- SiSeO [I2_12_12_1]: rSCAN (remark: doubtful: it includes the strain energy of another functional's geometry) mixing energy relative to SiO2 and SiSe2 in the I-42d structure 147.7 meV atom⁻¹